First-principles data

compound & space group & functional & result \\
\hline
BaIn6 & Cmcm, no. 63 & r²SCAN & free-carrier plasma energy without interband screening 3.16 eV; lowest of the three principal unscreened plasma energies 2.62 eV; first (lowest) plasmon energy 10.77 eV; plasmonic figure of merit −ε′/ε″ at 633 nm 0.28; solar absorptance of an opaque sample 33 %; visible transmittance T_vis at a film thickness of 10 nm 15 % \\
Sc3NbN4 & Cmmm & r²SCAN & free-carrier plasma energy without interband screening 5.28 eV; lowest of the three principal unscreened plasma energies 4.74 eV; first (lowest) plasmon energy 2.18 eV; photon-energy span of the clear window above the plasmon 0.16 eV; plasmonic figure of merit −ε′/ε″ at 633 nm 0.82; solar absorptance of an opaque sample 46 % \\
TaMo7 & Cmmm & r²SCAN & free-carrier plasma energy without interband screening 7.76 eV; first (lowest) plasmon energy 11.08 eV; solar absorptance of an opaque sample 34 %; visible transmittance T_vis at a film thickness of 10 nm 14 %; spectral width of the indefinite-permittivity range 0.00 eV; mean ε2 over 800–2500 nm (interband only, no Drude term) 28 \\
Ba2CaIn2Bi4 & C2/m & r2SCAN+rVV10 & free-carrier plasma energy without interband screening 3.10 eV; lowest of the three principal unscreened plasma energies 0.86 eV; first (lowest) plasmon energy 10.78 eV; solar absorptance of an opaque sample 55 %; visible transmittance T_vis at a film thickness of 10 nm 29 %; spectral width of the indefinite-permittivity range 0.43 eV \\
Zr2NbPt & P4/mmm, no. 123 & r²SCAN & free-carrier plasma energy without interband screening 5.46 eV; lowest of the three principal unscreened plasma energies 4.87 eV; first (lowest) plasmon energy 11.55 eV; plasmonic figure of merit −ε′/ε″ at 633 nm 0.43; solar absorptance of an opaque sample 32 %; visible transmittance T_vis at a film thickness of 10 nm 19 % \\
ZrIrSn & P-62m, no. 189 & r²SCAN & free-carrier plasma energy without interband screening 2.82 eV; lowest of the three principal unscreened plasma energies 0.81 eV; first (lowest) plasmon energy 17.27 eV; solar absorptance of an opaque sample 49 %; visible transmittance T_vis at a film thickness of 10 nm 19 %; spectral width of the indefinite-permittivity range 0.45 eV \\
La4Au5Ge2 & P2/m, no. 10 & r²SCAN & free-carrier plasma energy without interband screening 3.00 eV; lowest of the three principal unscreened plasma energies 1.96 eV; first (lowest) plasmon energy 12.35 eV; plasmonic figure of merit −ε′/ε″ at 633 nm 0.18; solar absorptance of an opaque sample 45 %; visible transmittance T_vis at a film thickness of 10 nm 30 % \\
Y2Pt4In3Si & P-4m2 & r²SCAN & free-carrier plasma energy without interband screening 3.95 eV; lowest of the three principal unscreened plasma energies 2.30 eV; first (lowest) plasmon energy 13.45 eV; plasmonic figure of merit −ε′/ε″ at 633 nm 0.34; solar absorptance of an opaque sample 41 %; visible transmittance T_vis at a film thickness of 10 nm 32 % \\
Cu2Au8Sn & Cmmm, no. 65 & r²SCAN & free-carrier plasma energy without interband screening 5.89 eV; lowest of the three principal unscreened plasma energies 5.39 eV; plasmonic figure of merit −ε′/ε″ at 633 nm 0.88; solar absorptance of an opaque sample 27 %; visible transmittance T_vis at a film thickness of 10 nm 32 %; spectral width of the indefinite-permittivity range 0.00 eV \\
Sc4P3Te & P6_3/mmc, no. 194 & r²SCAN & free-carrier plasma energy without interband screening 2.69 eV; lowest of the three principal unscreened plasma energies 0.37 eV; first (lowest) plasmon energy 17.48 eV; onset of interband transitions 0.45 eV; solar absorptance of an opaque sample 59 %; visible transmittance T_vis at a film thickness of 10 nm 37 % \\
La2Pt3 & Cmce, no. 64 & r²SCAN & free-carrier plasma energy without interband screening 2.28 eV; lowest of the three principal unscreened plasma energies 1.99 eV; first (lowest) plasmon energy 11.28 eV; solar absorptance of an opaque sample 47 %; visible transmittance T_vis at a film thickness of 10 nm 26 %; spectral width of the indefinite-permittivity range 0.00 eV \\
BaSr2Al9 & R-3m & r²SCAN & free-carrier plasma energy without interband screening 3.83 eV; first (lowest) plasmon energy 12.42 eV; plasmonic figure of merit −ε′/ε″ at 633 nm 0.42; solar absorptance of an opaque sample 32 %; visible transmittance T_vis at a film thickness of 10 nm 18 %; spectral width of the indefinite-permittivity range 0.00 eV \\
SrCu2Zn10 & Fmmm, no. 69 & r²SCAN & free-carrier plasma energy without interband screening 5.90 eV; lowest of the three principal unscreened plasma energies 5.48 eV; first (lowest) plasmon energy 11.85 eV; plasmonic figure of merit −ε′/ε″ at 633 nm 0.69; solar absorptance of an opaque sample 24 %; visible transmittance T_vis at a film thickness of 10 nm 18 % \\
Pd2Ga3 & P-3m1, no. 164 & r²SCAN & free-carrier plasma energy without interband screening 5.53 eV; lowest of the three principal unscreened plasma energies 4.57 eV; first (lowest) plasmon energy 13.92 eV; solar absorptance of an opaque sample 41 %; visible transmittance T_vis at a film thickness of 10 nm 20 %; spectral width of the indefinite-permittivity range 0.00 eV \\
Ca4AuSn3 & P4/mmm, no. 123 & r²SCAN & free-carrier plasma energy without interband screening 5.56 eV; lowest of the three principal unscreened plasma energies 2.31 eV; first (lowest) plasmon energy 11.85 eV; plasmonic figure of merit −ε′/ε″ at 633 nm 0.67; solar absorptance of an opaque sample 33 %; visible transmittance T_vis at a film thickness of 10 nm 42 % \\
CaMg2Sn2 & I4/mmm, no. 139 & r²SCAN & free-carrier plasma energy without interband screening 3.27 eV; lowest of the three principal unscreened plasma energies 2.97 eV; first (lowest) plasmon energy 11.98 eV; solar absorptance of an opaque sample 51 %; visible transmittance T_vis at a film thickness of 10 nm 19 %; spectral width of the indefinite-permittivity range 0.00 eV \\